DFT results

Pb5SSe2Te2 [#160], +2.4% biaxial strain in the (0001) plane
functional: DFT (PBEsol)
strain-induced change in total energy: 7.121 meV atom⁻¹
mean in-plane stress σ∥ (positive = tensile): 1.585 GPa

FeSi-type RuSi [#198], +3% uniaxial strain along [111]
functional: PET-OMat-S (machine-learned potential)
strain-induced change in total energy: 10.99 meV atom⁻¹
uniaxial stress (tension positive): 8.570 GPa

beta-quartz SiO2, -0.5% uniaxial strain along [0001]
functional: r2SCAN meta-GGA
strain-induced change in total energy: 0.142 meV atom⁻¹
uniaxial stress (tension positive): -0.523 GPa

ordered W0.5Mo0.5O3 [#4], +2% biaxial strain in the (001) plane
functional: DFT (PBE)
strain-induced change in total energy: 3.719 meV atom⁻¹
mean in-plane stress σ∥ (positive = tensile): 2.120 GPa

Sn7Si9 [R3m], -1.5% biaxial strain in the (0001) plane
functional: DFT (PBEsol)
strain-induced change in total energy: 4.688 meV atom⁻¹
mean in-plane stress σ∥ (positive = tensile): -1.891 GPa

orthorhombic-I HfO2 [Pbca], +1.6% biaxial strain in the (100) plane, other dimensions held
functional: SevenNet-0 (machine-learned potential)
strain-induced change in total energy: 7.521 meV atom⁻¹
mean in-plane stress σ∥ (positive = tensile): 6.428 GPa

Pb3Zr2TiO9 [Pm], +1% biaxial strain in the (001) plane
functional: SevenNet-0+D3(BJ) (machine-learned potential)
strain-induced change in total energy: 1.523 meV atom⁻¹
mean in-plane stress σ∥ (positive = tensile): 1.681 GPa

ordered Ge0.5Si0.5O2 [#65], +3.38% shear strain between [001] and [100]
functional: PBE+D3(BJ)
strain-induced change in total energy: 6.372 meV atom⁻¹
shear component of the stress tensor: 6.870 GPa

HfSnS4 [P-3m1], -1% uniaxial strain along [11-20]
functional: PBE+D3(BJ)
strain-induced change in total energy: 0.905 meV atom⁻¹
uniaxial stress (tension positive): -1.316 GPa

tetragonal La2CoO4 [#139], -1% uniaxial strain along [100]
functional: PET-OMat-S (machine-learned potential)
strain-induced change in total energy: 0.674 meV atom⁻¹
uniaxial stress (tension positive): -1.561 GPa

In3AlP3As [#156], +0.75% uniaxial strain along [0001]
functional: PET-OMat-S (machine-learned potential)
strain-induced change in total energy: 0.509 meV atom⁻¹
uniaxial stress (tension positive): 0.842 GPa

Si5CGe4 [#160], +3% uniaxial strain along [1-100]
functional: PET-OMAD-S (machine-learned potential)
strain-induced change in total energy: 6.292 meV atom⁻¹
uniaxial stress (tension positive): 3.440 GPa

InAlSb2 [P-4m2], +1% biaxial strain in the (001) plane
functional: DFT (PBEsol)
strain-induced change in total energy: 1.310 meV atom⁻¹
mean in-plane stress σ∥ (positive = tensile): 0.656 GPa

Sn2ZrPtS4Se4, 2D form, +1.5% uniaxial strain in its plane, at right angles to a shortest lattice vector
functional: r2SCAN meta-GGA
strain-induced change in total energy: 1.937 meV atom⁻¹
σ2D (uniaxial, tensile positive): 1.032 N/m

Mo4S7Se [Cm], +1.5% uniaxial strain along [010]
functional: r2SCAN+D3(BJ)
strain-induced change in total energy: 2.466 meV atom⁻¹
uniaxial stress (tension positive): 2.990 GPa

ScCu2InO4 [#164], +1% biaxial strain in the (0001) plane
functional: MACE-MPA-0 (machine-learned potential)
strain-induced change in total energy: 1.660 meV atom⁻¹
mean in-plane stress σ∥ (positive = tensile): 1.897 GPa

3R-MoS2 [#160], +2.25% biaxial strain in the (0001) plane, other dimensions held
functional: DFT-LDA
strain-induced change in total energy: 14.80 meV atom⁻¹
mean in-plane stress σ∥ (positive = tensile): 6.347 GPa

wurtzite AlN [P63mc], -2.25% uniaxial strain along [11-20]
functional: rev-vdW-DF2
strain-induced change in total energy: 5.696 meV atom⁻¹
uniaxial stress (tension positive): -7.784 GPa

GeFe2O4 [#227], +1.6% uniaxial strain along [111]
functional: CHGNet 0.3.0 (machine-learned potential)
strain-induced change in total energy: 0.870 meV atom⁻¹
uniaxial stress (tension positive): 1.545 GPa

In3GaPSb3 [Pmm2], +2.25% biaxial strain in the (001) plane
functional: r2SCAN+D3(BJ)-ATM
strain-induced change in total energy: 6.945 meV atom⁻¹
mean in-plane stress σ∥ (positive = tensile): 1.511 GPa

ordered PtSn0.5Si0.5 [#31], -1% biaxial strain in the (001) plane
functional: DFT (PBEsol)
remark: doubtful
strain-induced change in total energy: 2.486 meV atom⁻¹

AlB2As3 [P3m1], +1.6% biaxial strain in the (0001) plane, other dimensions held
functional: rVV10
remark: doubtful
strain-induced change in total energy: 7.623 meV atom⁻¹

PtPdSi2 [#26], -3% biaxial strain in the (001) plane, other dimensions held
functional: DFT (PBE)
strain-induced change in total energy: 35.53 meV atom⁻¹
mean in-plane stress σ∥ (positive = tensile): -13.14 GPa

CuAu-ordered Ga2SbAs [P-4m2], +1% biaxial strain in the (001) plane, other dimensions held
functional: RPBE+SOC
strain-induced change in total energy: 1.803 meV atom⁻¹
mean in-plane stress σ∥ (positive = tensile): 1.021 GPa